First-principles data

| formula | case | method | remark | E_B(Ir 4f7/2) (E_F = 0, calibrated to one experimental line) [eV] | ΔE_B(Ir 4f7/2) relative to the substrate line [eV] |
|---|---|---|---|---|---|
| clean Ir(111) | surface Ir atom (bonded to 9 Ir, and to F of the adsorbate; level with the adsorbate-free surface's top heavy atom; Ir-Ir 2.69 to 2.75 Å, Ir-adsorbate F 1.94 Å) beside the adsorbed product of the step WF6 → WF5* + F*, coverage 0.98 × 10¹⁴ cm⁻² | PBEsol ΔSCF on r²SCAN+rVV10 geometries | its lab check passed, but had no case like this; the product may have lower forms | 60.96 | 0.15 |